An In atom (neighbours O at 2.01, 2.03, 2.17 and 2.54 Å; H at 1.82 Å; nearest metal Ga at 2.97 Å; 1.62 Å from the defect) at an O vacancy holding one H (charge 0; as H on metal; the missing O was bonded to 2 In, 1 Ga and 1 Zn; nearest metals In at 1.6 Å, Ga at 2.3 Å, Zn at 2.3 Å, In at 2.4 Å and Ga at 3.4 Å) in a-InGaZnO₄ cooled at a rate of 3 × 10¹² K/s was studied in HSE06 on r2SCAN geometries (remark: not checked against measurements; a learned potential made the glass; it may ionize in a larger cell; this method's Ga and In couplings were 30 to 70% too small in two measured radicals; the isotropic part lacks core polarization; this form is never the stable one in HSE06), where its A_iso(¹¹⁵In) equals -60.9 MHz, its smallest-magnitude principal value of the ¹¹⁵In hyperfine tensor equals -45.6 MHz, its ¹¹⁵In hyperfine coupling tensor principal component (intermediate in magnitude) equals -67.7 MHz and its principal ¹¹⁵In hyperfine coupling constant of greatest magnitude equals -69.3 MHz.